Simulation summary

At the MACE-MPA-0 (machine-learned potential) level, the (010) face of SrZnO2 (strontium zincate) [Pna21, No. 33] (t_film = 10.8 Å) shows a γ_surf of 0.7 J/m². At the PBEsol+DMFT level, TaNiGa [P-6m2] shows a theoretical energy band gap of 0.0 eV. According to PBEsol+DMFT, the (0001) surface of Fe3As [P63/mmc] (6.3 Å film) has a highest long-lived on-site d-electron moment in the paramagnetic (PM) phase of 2.345 μB and a maximum instantaneous local moment of a d shell of 2.637 μB. According to rVV10, Br substituting for Se (site 2 of 5) in Ga7AlTe3Se5 [P3m1] (1 in 15) (remark: doubtful) has a total spin moment per cell of 0.405 μB and a largest local spin magnetic moment μ_spin of 0.032 μB. According to HISS, a (100) film of Ti5Sn (roughly 8 Å in thickness, outermost Ti sites occupied by Zr) has a theoretical energy band gap of 0.0 eV. According to HSE06, SrAgCrTe3(010) surface [P21/m, No. 11] (t_film = 6.3 Å) (remark: doubtful: it includes the strain energy of another functional's geometry) has a γ_surf of 0.6 J/m². At the optPBE-vdW level, Sc5GeTe4 [I4/m, No. 87] (remark: doubtful: it includes the strain energy of another functional's geometry) shows an enthalpy of formation of -1.1 eV atom⁻¹. At the r²SCAN level, the (11-20) surface of CaPdCuGa [R3m] (8.6 Å film) shows an electron work function of 3.9 eV. At the r²SCAN level, the (001) surface of Ti5VGa6 [Immm] (11.7 Å film) shows an electron work function of 4.1 eV. According to MACE-MPA-0 (machine-learned potential), LuCuO2 [R-3m, No. 166] (remark: without LO-TO splitting) has a highest-frequency Γ mode without LO–TO splitting of 624 cm⁻¹. According to HSE06, MnCo4Ni4(100) surface [I4/mmm, No. 139] (t_film = 7.4 Å) has a net spin moment of 1.7 μ_B/atom. According to r2SCAN+D3(BJ)-ATM, tin substituting for aluminum in monoclinic aluminum orthoniobate (1 out of 6) has a theoretical widest gap in the density of states around E_F of 3.753 eV and a theoretical energy of the lowest unoccupied state relative to the highest occupied state of 0.327 eV. At the r²SCAN level, RuCo2Ni2(100) surface [C2/m, No. 12] (t_film = 7.2 Å) (remark: doubtful) shows an electron work function of 4.7 eV. At the PBEsol+D3(BJ) level, GaAlPAs [P3m1] shows a theoretical widest gap in the density of states around E_F of 1.106 eV and a theoretical energy of the lowest unoccupied state relative to the highest occupied state of 1.106 eV. At the r²SCAN level, the (11-20) surface of In3AlSb4 [P3m1] (11.3 Å film) shows a theoretical lowest direct bandgap of 1.249 eV. At the PBEsol level, Cs2TeCl4I2 [I4/mmm] (remark: without LO-TO splitting) shows a highest-frequency Γ mode without LO–TO splitting of 258 cm⁻¹. According to LDA, cobalt substituting for aluminum in MoAl12 [Im-3, No. 204] (8.33% Co substitution) has a density of states within about 0.4 eV of the Fermi energy of 0.485 states/eV per atom. At the r2SCAN+rVV10 level, bismuth substituting for germanium in ThFe2Ge2 [I4/mmm, No. 139] (1 out of 10) shows a density of states within about 0.4 eV of the Fermi energy of 0.681 states/eV per atom. According to AM05, TiPdIn [P-62m] has a density of states within about 0.4 eV of the Fermi energy of 0.796 states/eV per atom. According to HSE12s, Ti4Co7Ge6 [Im-3m] has a density of states within about 0.4 eV of the Fermi energy of 0.767 states/eV per atom. At the r2SCAN+SOC level, a neutral tin-site vacancy in Ca4SnP [P4/mmm, No. 123] (supercell size: 24 atoms) shows a density of states within about 0.4 eV of the Fermi energy of 0.486 states/eV per atom. At the PET-OMat-S (machine-learned potential) level, CoPtNi3Al3 [P4mm, No. 99] shows an enthalpy of formation of -0.5 eV atom⁻¹. At the r²SCAN level, Se substituting for N in Ta3Zn2N [P4132] (1 in 4) shows an a of 7.097 angstrom, a mean dopant–neighbour distance over the 6 closest atoms of 2.433 angstrom and a per-atom volume change ΔV/V_0 of 6.418 %. At the PBEsol level, Si substituting for B (site 2 of 2) in CuB4O7 [Cmcm] (1 in 16) shows a total spin moment per cell of 3 μB and a largest local spin magnetic moment μ_spin of 0.553 μB.